| compound | space group | system | functional | remark | result |
|---|---|---|---|---|---|
| POF | P21 | - | r2SCAN and r2SCAN+rVV10 | signs depend on the cell's orientation | electronic contribution to the Pockels coefficient r32 -1.73 pm/V; electronic contribution to the Pockels coefficient r43 -1.58 pm/V; electronic contribution to the Pockels coefficient r22 -0.51 pm/V; electronic contribution to the Pockels coefficient r52 0.59 pm/V; electronic contribution to the Pockels coefficient r63 0.54 pm/V; electronic contribution to the Pockels coefficient r41 0.46 pm/V |
| Zn3Se2S | Cc | 2p core orbital of zinc, reference: zinc, in space group 194 | r²SCAN | - | electron binding energy with the valence band edge Ev taken as zero 1021.15 eV; chemical shift of the core level -0.65 eV; core-level binding energy shift due to initial-state effects -1.82 eV; core-level shift due to final-state effects 1.16 eV |
| CaHfGe2O7 | C2 | CB electrons | HSE06 + spin-orbit coupling | - | maximum PF/τ at 300 K 2.8 ×10¹⁰ W/(m K² s); maximum PF/τ at 600 K 7.6 ×10¹⁰ W/(m K² s); maximum PF/τ at 900 K 14 ×10¹⁰ W/(m K² s) |
| Ca2Mg5Si8O22(OH)2 | C2/m | - | r²SCAN | - | square root of the per-axis mean-square displacement (MSD) of Ca at 0 K 0.049 Å; square root of the per-axis mean-square displacement (MSD) of Mg at 0 K 0.049 Å; square root of the per-axis mean-square displacement (MSD) of H at 0 K 0.144 Å; square root of the per-axis mean-square displacement (MSD) of Si at 0 K 0.040 Å; square root of the per-axis mean-square displacement (MSD) of O at 0 K 0.055 Å |